First-principles data

trigonal CaSn$_{2}$Te$_{3}$ (P$\bar{3}$m1), +1% isotropic strain within the (0001) plane / PET-OMat-S (machine-learned potential) / E(ε) − E(0) 1.141 meV atom⁻¹ / mean biaxial stress (tension positive) 0.547 GPa
rhombohedral ZrTi$_{6}$Sn$_{4}$ (R$\bar{3}$m), +2% isotropic strain within the (0001) plane / PET-MAD-S 1.6 (machine-learned potential) / E(ε) − E(0) 10.53 meV atom⁻¹ / mean biaxial stress (tension positive) 4.181 GPa